DFT results

Cs2Al2Sb2O7 (P-3m1) was studied in DFT (r2SCAN), where its ΔE(VB1–VB2) equals 0.00 eV.
C<sub>14</sub>H<sub>15</sub>Cl<sub>2</sub>N<sub>3</sub>Zn (P-1, no. 2) was studied in r²SCAN+rVV10, where its ΔE(VB1–VB2) equals 0.04 eV.
Within DFT (r2SCAN), NaAgV<sub>2</sub>O<sub>4</sub>F<sub>4</sub> (P2/c, no. 13) is found to have a ΔE(VB1–VB2) of 0.00 eV.
Rb<sub>3</sub>NdTb<sub>2</sub>Se<sub>6</sub> (C2/m, no. 12) was studied in r²SCAN+rVV10, where its ΔE(VB1–VB2) equals 0.00 eV.
Within r²SCAN+rVV10, ordered MgI<sub>0.5</sub>Cl<sub>1.5</sub> (P-3m1, no. 164) is found to have a ΔE(VB1–VB2) of 0.00 eV.
Within r²SCAN+rVV10, Cs<sub>2</sub>PtP<sub>2</sub> (Cmcm, no. 63) is found to have a ΔE(VB1–VB2) of 0.66 eV.
Within r²SCAN+rVV10, CsSb<sub>2</sub>Br<sub>7</sub> (P-1, no. 2) is found to have a ΔE(VB1–VB2) of 0.03 eV.
Within r²SCAN+rVV10, Ba<sub>2</sub>CaS<sub>3</sub> (Immm, no. 71) is found to have a ΔE(VB1–VB2) of 0.00 eV.
CsRb<sub>2</sub>VSe<sub>4</sub> (I-42m, no. 121) was studied in r²SCAN+rVV10, where its ΔE(VB1–VB2) equals 0.04 eV.
Within DFT (r2SCAN), Cd<sub>2</sub>TeO<sub>5</sub> (C2/c, no. 15) is found to have a ΔE(VB1–VB2) of 0.16 eV.
Within DFT (r2SCAN), Ba<sub>3</sub>Be<sub>2</sub>[B<sub>4</sub>O<sub>9</sub>(OH)](BO<sub>3</sub>) (Cm, no. 8) is found to have a ΔE(VB1–VB2) of 0.62 eV.
La<sub>3</sub>AuGeSe<sub>7</sub> (P6<sub>3</sub>, no. 173) was studied in r²SCAN+rVV10, where its ΔE(VB1–VB2) equals 0.00 eV.
Ag<sub>5</sub>VS<sub>4</sub>F<sub>2</sub> (Amm2, no. 38) was studied in DFT (r2SCAN), where its ΔE(VB1–VB2) equals 0.08 eV.
Sb<sub>2</sub>Te<sub>2</sub>O<sub>7</sub> (C2/m, no. 12) was studied in r²SCAN+rVV10, where its ΔE(VB1–VB2) equals 0.67 eV.
C12H15Cl3NO5P (P21) was studied in r²SCAN+rVV10, where its ΔE(VB1–VB2) equals 0.00 eV.
Ag2TeSeS2 (Cc) was studied in r²SCAN+rVV10, where its ΔE(VB1–VB2) equals 0.07 eV.
Within r²SCAN+rVV10, FrKTe<sub>5</sub> (Cm, no. 8) is found to have a ΔE(VB1–VB2) of 0.77 eV.
Within r²SCAN+rVV10, NH<sub>4</sub>ZrF<sub>5</sub>·H<sub>2</sub>O (P2<sub>1</sub>/c, no. 14) is found to have a ΔE(VB1–VB2) of 0.00 eV.
Within DFT (r2SCAN), PbCd<sub>2</sub>F<sub>6</sub> (C2/m, no. 12) is found to have a ΔE(VB1–VB2) of 1.09 eV.
Within DFT (r2SCAN), LiHfSbS<sub>4</sub> (Imma, no. 74) is found to have a ΔE(VB1–VB2) of 0.11 eV.
Zr<sub>2</sub>ON<sub>2</sub> (P1, no. 1) was studied in DFT (r2SCAN), where its ΔE(VB1–VB2) equals 0.00 eV.
BiCdSe<sub>2</sub>Br (C2/m, no. 12) was studied in r²SCAN+rVV10, where its ΔE(VB1–VB2) equals 0.05 eV.
Within DFT (r2SCAN), Sr2InNbO6 (P21/c) is found to have a ΔE(VB1–VB2) of 0.00 eV.
K<sub>3</sub>Dy<sub>2</sub>YTe<sub>6</sub> (C2/m, no. 12) was studied in r²SCAN+rVV10, where its ΔE(VB1–VB2) equals 0.00 eV.
Within r²SCAN+rVV10, Rb<sub>6</sub>AlP<sub>3</sub> (P2<sub>1</sub>/m, no. 11) is found to have a ΔE(VB1–VB2) of 0.12 eV.
Cs3Ca2Br7 (I4/mmm) was studied in r²SCAN+rVV10, where its ΔE(VB1–VB2) equals 0.00 eV.
C<sub>5</sub>H<sub>3</sub>BrOS (P2<sub>1</sub>/c, no. 14) was studied in r²SCAN+rVV10, where its ΔE(VB1–VB2) equals 0.00 eV.
Within DFT (r2SCAN), skutterudite iridium triphosphide is found to have a ΔE(VB1–VB2) of 1.67 eV.
Within r²SCAN+rVV10, Ba<sub>4</sub>SiAs<sub>4</sub> (P-43n, no. 218) is found to have a ΔE(VB1–VB2) of 0.00 eV.
Na<sub>7</sub>Y<sub>2</sub>(P<sub>3</sub>O<sub>10</sub>)(P<sub>2</sub>O<sub>7</sub>)<sub>2</sub> (P2/c, no. 13) was studied in DFT (r2SCAN), where its ΔE(VB1–VB2) equals 0.00 eV.
C<sub>2</sub>H<sub>7</sub>NO<sub>2</sub>S (P2<sub>1</sub>/c, no. 14) was studied in r²SCAN+rVV10, where its ΔE(VB1–VB2) equals 0.00 eV.
CsK2TlBr4 (P2/m) was studied in r²SCAN+rVV10, where its ΔE(VB1–VB2) equals 0.49 eV.